Simulation summary

Formula	Space group	Method	Cell volume per atom [Å³ per atom]
CuPd2Al4	Cmmm	r2SCAN+SOC	15.0
SrCaAuP	F4̄3m	DFT (PBEsol)	23.8